Task: estimate the DFT-PBEsol result for hexagonal CeHg3 (space group P63/mmc).
Answer: formation enthalpy -0.37 eV per atom

Task: estimate the PET-OMat-S+D3(BJ) (machine-learned potential) result for monoclinic Mg3WN4 (space group C2/m).
Answer: formation enthalpy -0.99 eV per atom

Q: What does DFT-PBEsol give for tetragonal BaCrO4 (space group I41/amd)?
A: The formation enthalpy is -2.40 eV per atom.
When BaCrO4 (Pnma) is measured, the formation enthalpy is -1428 kJ/mol, or -2.4667 eV/atom (298 K).

Task: estimate the DFT-r2SCAN result for W2NiIr3Co2 (space group Pm) (remark: doubtful: the cells may be in different spin or electronic states, so their differences needn't come from the stated change).
Answer: formation enthalpy -0.12 eV per atom